DFT results

LaZr2Ru2 (I4/mmm)
functional: PET-OMat-S (machine-learned potential)
V/N: 22.7 Å3/atom

W3Ir (Pm-3n)
functional: SOGGA
V/N: 15.3 Å3/atom

Cu4Cd2Ge2SeSTe6 (Cm)
functional: GGA-PBEsol
shortest center-to-vertex distance in the Se coordination polyhedron: 2.391 Å
largest Se–ligand distance in the first coordination shell: 2.650 Å

CdSbTe2Cl (C2/m)
functional: HSE06
theoretical band-gap energy: 1.41 eV

Cs3RbOI2 (Immm), biaxially strained by -1% in the (001) plane
functional: r²SCAN
V/N: 45.0 Å3/atom

Sr4PbSnS6 (C2/m)
functional: LDA
remark: doubtful
effective mass of electrons: 0.21 m0

CdPbBiSb (I212121)
functional: HSE06
remark: doubtful: it includes the strain energy of another functional's geometry
heat of formation: 0.05 eV atom⁻¹

YClAt2 (R3m)
functional: PET-MAD-S 1.6+D3(BJ) (machine-learned potential)
heat of formation: -1.74 eV atom⁻¹

Rh7Ag (Fm-3m)
functional: HSE12s
min. optical phonon freq. at Γ (imag. as negative): 103.4 1/cm

MgPt2Ga (Fm-3m)
functional: WC
remark: doubtful: the cell is unstable against strain in DFT
C11: 119.6 GPa
C12: 177.5 GPa
C44: 73.32 GPa

YNi2TaO6 (R3)
functional: r²SCAN
compression modulus: 168 GPa

K2Li2HfTe4 (C2/m)
functional: PET-OMAD-S+D3(BJ) (machine-learned potential)
compression modulus: 31 GPa

Sc6AlN7 (I4/mmm), P = 1.5 GPa
functional: GGA-PBEsol
D(E) averaged from about 0.4 eV below to about 0.4 eV above E_F: 0.035 states/eV per atom

Pt7Ge2Si2 (P3m1)
functional: PET-MAD-S 1.6 (machine-learned potential)
heat of formation: -0.36 eV atom⁻¹

Hg2Zn3S5 (R3m)
functional: GGA-PBEsol
heat of formation: -0.52 eV atom⁻¹

AgCu2GaTe4 (I-42m), biaxially strained by +1% in the (001) plane
functional: r²SCAN
D(E) averaged from about 0.2 eV below to about 0.2 eV above E_F: 0.597 states/eV per atom
total energy per atom referenced to zero strain: 0.720 meV/atom
average in-plane stress (tensile positive): 0.462 GPa

Y4N2STeSe (P-1), P-1 order with 80% unlike pairs
functional: HSE06
relative energy vs. Cm ordering: 1.900 meV/atom

La2Ag2ZnCd (P-3m1)
functional: r²SCAN
theoretical band-gap energy: 0.00 eV

Sb2InSn (P4/mmm), -3% biaxial strain in (001), no Poisson relaxation
functional: r2SCAN+D3(BJ)
remark: doubtful: the k-mesh, or the interpolation on it, may be too coarse
D(E) averaged from about 0.2 eV below to about 0.2 eV above E_F: 0.426 states/eV per atom
average electron speed at the Fermi level: 9.949 10⁵ m/s

Ag3Sn (Fm-3m), on the lattice of Pd3Sn
functional: WC
D(E) averaged from about 0.2 eV below to about 0.2 eV above E_F: 0.206 states/eV per atom
average electron speed at the Fermi level: 12.64 10⁵ m/s

Fe2Co3Ga (C2/m)
functional: PBEsol+SOC
total magnetic moment per atom: 1.57 μB/atom

Zr2V2SiGe (I4mm)
functional: LDA
D(E) averaged from about 0.2 eV below to about 0.2 eV above E_F: 0.599 states/eV per atom

ordered Ta0.2Nb0.8As (R-3m), P = 6 GPa
functional: rev-vdW-DF2
V/N: 17.7 Å3/atom

Ge4SiC (P3m1)
functional: GGA-PBEsol
V/N: 18.5 Å3/atom

La2CuN3 (Immm)
functional: LDA
total magnetic moment per atom: 0.04 μB/atom

Ta3WS6 (R3), +0.8% uniaxial deformation along [11-20]
functional: PET-MAD-S 1.6 (machine-learned potential)
total energy per atom referenced to zero strain: 0.407 meV/atom
stress along the uniaxial loading direction (positive for tension): 0.956 GPa

BaYLiSSe2 (Cmcm)
functional: GGA-PBEsol
effective mass of electrons: 0.43 m0

Hg2CuTi-type Ti2FeGa
functional: GGA-PBEsol
D(E) averaged from about 0.2 eV below to about 0.2 eV above E_F: 1.633 states/eV per atom
average electron speed at the Fermi level: 1.546 10⁵ m/s

C10H6B2F4N4 (C2/m), P = 4 GPa
functional: r2SCAN+rVV10
remark: doubtful
hole conductivity effective mass (directional harmonic mean): 4.139 m0

Hg3Be2S5 (R3m), -3% uniaxial strain along [0001], other dimensions held
functional: r²SCAN
theoretical band-gap energy: 0.64 eV

Nb4Co3Ni3Cu2 (Pm), +1.6% biaxial strain in (001), no Poisson relaxation
functional: PET-MAD-S 1.6 (machine-learned potential)
total energy per atom referenced to zero strain: 8.837 meV/atom
average in-plane stress (tensile positive): 6.776 GPa

K2NaGeOF5 (I4mm)
functional: HSE06
V/N: 14.3 Å3/atom